PET-MAD-S 1.6 (machine-learned potential) gives LiKF2 (C2/m, monoclinic) (remark: doubtful: the cell and its end members may not have kept one structure) an energy of mixing ΔE_mix (reference states: KF and LiF, both in space group Fm-3m) of 100.2 meV/atom. HSEsol predicts that Li5KF6 (C2/m, monoclinic) (remark: doubtful: it includes the strain energy of another functional's geometry) has an energy of mixing ΔE_mix (reference states: KF and LiF, both in space group Fm-3m) of 118.5 meV/atom.